Computed values

Q: What does DFT (PBEsol) give for perovskite CaTiO3 with 1 La for Ca and 1 Li for Ca in 8 formula units (lowest arrangement found, stress-free, space group Pm, pseudocubic axes a ≤ b ≤ c, single domain at 0 K and fixed strain) (remark: the same calculation in r2SCAN+rVV10 missed its lab check; the perovskite cell's tilts and polarity may come from its cation order; seems to include a switch that may be irreversible; the cell is polar, so this may be a frozen ferroelectric's response; r2SCAN+rVV10 overestimates undoped CaTiO3's permittivity)?
A: The effective k value along b over ±1 MV/cm is 175, the polarization change ΔP along b under a field of 1 MV/cm applied in the stiffer sense is 9.37 μC/cm², the dielectric energy density at 1 MV/cm applied in the less easily polarised sense of the b axis is 4.08 J/cm³, the b-axis polarization induced by a 1 MV/cm field of the softer polarity is 21.39 μC/cm² and the b-axis energy storage density (ESD) at 1 MV/cm in the softer sense is 9.49 J/cm³.

Task: estimate the r2SCAN+rVV10 with PBEsol's Born charges and ε∞ result for a superlattice of alternating rutile TiO2 and GeO2 layers in the (101) orientation (period of 3 + 1 cation planes, zero-stress cell, P21/c symmetry, axes of the ideal rutile cell, single domain, constant strain, T = 0 K) (remark: this method missed its lab check; undoped rutile TiO2 comes out much too soft).
Answer: cross-plane relative permittivity εr between applied fields of ±1 MV/cm 52.1, field-induced out-of-plane polarization at 1 MV/cm 4.52 μC/cm² and stored energy density U at 1 MV/cm along the stacking direction 2.26 J/cm³

Task: estimate the r2SCAN+rVV10 with PBEsol's Born charges and ε∞ result for RP-structured Ca5Ti4O13 (σ = 0, space group Cmc2_1, a ≤ b in the ideal RP cell, single domain, T = 0 K, clamped lattice) (remark: this method missed its lab check; the cell is polar, so this may be a frozen ferroelectric's response).
Answer: effective k value along b over ±1 MV/cm 136, polarization change ΔP along b under a field of 1 MV/cm applied in the stiffer sense 11.35 μC/cm², dielectric energy density at 1 MV/cm applied in the less easily polarised sense of the b axis 4.43 J/cm³, b-axis polarization induced by a 1 MV/cm field of the softer polarity 12.59 μC/cm² and b-axis energy storage density (ESD) at 1 MV/cm in the softer sense 5.43 J/cm³

Task: estimate the DFT-LDA result for an anatase TiO2 supercell of 16 formula units with 2 La and 1 W substituting for Ti (space group P1, lowest-energy configuration sampled, fully relaxed at zero pressure, a ≤ b in the parent anatase frame, single domain, strain held fixed, 0 K) (remark: the same calculation in r2SCAN+rVV10 missed its lab check; seems to include a switch that may be irreversible; the cell is polar, so this may be a frozen ferroelectric's response).
Answer: effective k value along b over ±1 MV/cm 76.3, polarization change ΔP along b under a field of 1 MV/cm applied in the stiffer sense 4.22 μC/cm², dielectric energy density at 1 MV/cm applied in the less easily polarised sense of the b axis 2.06 J/cm³, b-axis polarization induced by a 1 MV/cm field of the softer polarity 9.12 μC/cm² and b-axis energy storage density (ESD) at 1 MV/cm in the softer sense 2.37 J/cm³

Q: What does DFT (PBEsol) give for Y-doped rutile TiO2 with 1 Y replacing Ti and 1 interstitial Li per 16 formula units (lowest-energy arrangement identified, unstressed, P1, a ≤ b in the ideal rutile setting, single-domain constant-strain response at 0 K) (remark: the same calculation in r2SCAN+rVV10 missed its lab check; the rutile cell can't hold a distortion that may lower it; undoped rutile TiO2 comes out much too soft)?
A: The effective dielectric constant along the c axis over a ±1 MV/cm field range is 248, the dielectric polarization induced by a c-axis bias of 1 MV/cm of the stiffer polarity is 21.78 μC/cm², the energy storage density at 1 MV/cm in the stiffer direction along the c axis is 10.31 J/cm³, the change in c-axis polarization on applying 1 MV/cm along c with the softer polarity is 21.96 μC/cm² and the dielectric energy storage density at 1 MV/cm along the more polarizable of the +c and −c directions is 10.66 J/cm³.

Task: estimate the DFT (PBEsol) result for a rutile TiO2 supercell (16 formula units) with 1 Zn and 1 W substituting for Ti atoms (lowest-energy arrangement found, fully relaxed cell, space group Fmm2, ideal rutile cell axes a ≤ b, monodomain at 0 K, strain held fixed) (remark: the same calculation in r2SCAN+rVV10 missed its lab check; the cell is polar, so this may be a frozen ferroelectric's response; its symmetry isn't settled; undoped rutile TiO2 comes out much too soft).
Answer: effective k value along b over ±1 MV/cm 240, b-axis polarization induced by an electric field of 1 MV/cm 21.13 μC/cm² and b-axis energy storage density (ESD) at 1 MV/cm 6.99 J/cm³

Q: What does DFT-LDA give for Sr-site-substituted SrTiO3 in the perovskite structure (4 Pb per 8 f.u.) (single-domain crystal at 0 K modeled by one zero-stress SQS, strain held fixed, space group P42mc, pseudocubic lattice constants a ≤ b ≤ c) (remark: the same calculation in r2SCAN+rVV10 missed its lab check; the cell is polar, so this may be a frozen ferroelectric's response; omits the quantum motion that keeps real SrTiO3 non-polar)?
A: The effective k value along b over ±1 MV/cm is 247, the b-axis polarization induced by an electric field of 1 MV/cm is 21.80 μC/cm² and the b-axis energy storage density (ESD) at 1 MV/cm is 10.20 J/cm³.

Task: estimate the DFT-LDA result for Be-doped rock-salt CaO (1 Be replacing Ca in 16 formula units) (unstressed R3m cell, pseudocubic setting a ≤ b ≤ c, monodomain, constant strain, 0 K) (remark: not checked against measurements).
Answer: effective dielectric constant along the c axis over a ±1 MV/cm field range 13.8, dielectric polarization induced by a c-axis bias of 1 MV/cm of the stiffer polarity 1.13 μC/cm², energy storage density at 1 MV/cm in the stiffer direction along the c axis 0.56 J/cm³, change in c-axis polarization on applying 1 MV/cm along c with the softer polarity 1.13 μC/cm² and dielectric energy storage density at 1 MV/cm along the more polarizable of the +c and −c directions 0.57 J/cm³

Task: estimate the DFT-LDA result for perovskite KTaO3 ((111) film at +2% biaxial strain, space group Cm, pseudocubic axes a ≤ b ≤ c, single domain at 0 K and fixed strain) (remark: the same calculation in r2SCAN+rVV10 missed its lab check; functionals disagree on how polar it is; the cell is polar, so this may be a frozen ferroelectric's response; the soft mode is very sensitive to the pseudopotentials).
Answer: through-thickness large-signal dielectric constant κ for a ±1 MV/cm field swing 188, induced out-of-plane polarisation at a field of 1 MV/cm, in the stiffer sense 16.55 μC/cm² and stored energy density at an out-of-plane field of 1 MV/cm in the stiffer direction 6.10 J/cm³